Computed values

N_O in low-density a-InGaZnO4 (5.24 g/cm³) (at the oxygen site bound to zinc at 2.02 and 2.04 Å and to indium at 2.22 and 2.23 Å prior to defect formation) was studied in r2SCAN (remark: a learned potential made the glass; not checked against measurements, and a related check on crystals missed; a single hole may be bound too weakly; one site in one model), where its (0/-) thermodynamic transition level below the conduction band edge equals 0.86 eV and its acceptor ionization energy (0/-) equals 0.69 eV.